Computed values

When Ba₅Pt₂In (space group Fmmm) is calculated with DFT-r2SCAN, the electronic DOS in a window of about ±0.4 eV centered on the Fermi energy is 0.711 states/eV per atom.

We ran DFT-HSE06 on a (0001)-oriented Ru₃Ir surface (space group P6₃/mmc) (8.6 Å slab) and found that its calculated E_g is 0.00 eV.

We ran DFT-PBEsol on a (110)-oriented film of Sn₃AsTe₂ (~12 Å thick, indexed on the ordered crystal's axes) and found that its calculated E_g is 0.00 eV.

When ordered Ga₀.₅Al₁.₅NP (space group P3m1) is calculated with HISS, the m_e* is 0.22 m0.

When a (110)-oriented Ba₃CuIn surface (space group C2/m) (8.4 Å slab) is calculated with DFT-PBEsol, the electronic DOS in a window of about ±0.2 eV centered on the Fermi energy is 1.091 states/eV per atom.

When the neutral Mn(As) defect (next to 3 Mn and 6 Nb) in NbMnAs (space group P6̄2m) (supercell size: 27 atoms) is calculated with DFT-r2SCAN (remark: not the ground state; doubtful: the cells may be in different spin or electronic states, so their differences needn't come from the stated change), the electronic DOS in a window of about ±0.4 eV centered on the Fermi energy is 0.651 states/eV per atom, the degree of spin polarisation around E_F is 5.67 % and the total magnetic moment per cell is 27.79 μB.

We ran r2SCAN+D3(BJ)+SOC on HgP₂ (space group Pna2₁) (remark: doubtful: it includes the strain energy of another functional's geometry) and found that its heat of formation is -0.03 eV atom⁻¹.

When Se substituting for S in Y8CTe3S3 (space group R-3m) (1 in 6) is calculated with DFT-PBEsol, the electronic DOS in a window of about ±0.4 eV centered on the Fermi energy is 0.447 states/eV per atom.

When Sr2AuAsO6 (space group C2/m) is calculated with DFT-PBEsol, the volume is 13.3 A^3/atom.

We ran SevenNet-l3i5 (machine-learned potential) on Al substituting for As in La4GeAs2 (space group I-42d) (1 in 8) and found that its substitution energy is 2.70 eV.

When the neutral v(As) defect in ordered InP₀.₂₅As₀.₂₅Sb₀.₅ (space group I4̄2m) (32-atom cell, chemical potentials of the pure elements) is calculated with DFT-PBEsol (remark: doubtful), the ΔE_f is 2.03 eV.

We ran DFT-r2SCAN on the neutral Mg(Zn) defect (site 1 of 2) in MgCdZnO₃ (space group P2/m) (supercell size: 24 atoms) and found that its average outward movement of the atoms coordinating the defect site is -0.016 Å and its max. displacement of host atoms is 0.025 Å.

When the neutral Y(Mg) defect in MgY₂S₄ (space group Cmc2₁) (supercell size: 28 atoms) is calculated with DFT-PBEsol, the average outward movement of the atoms coordinating the defect site is 0.072 Å and the max. displacement of host atoms is 0.126 Å.

When a (100)-oriented MgTi₂Pt₂ surface (space group P4/mbm) (11.3 Å slab) is calculated with DFT-r2SCAN, the surface energy γ is 2.26 J/m².

When Ag2HgSnS4 (space group Pmn21) is calculated with SevenNet-0 (machine-learned potential), the volume is 25.6 A^3/atom.

When the neutral Rh(Ni) defect in Rh₃Ni (space group I4/mmm) (rhodium-rich, 32 atoms/cell) is calculated with DFT-r2SCAN, the ΔE_f is 0.19 eV.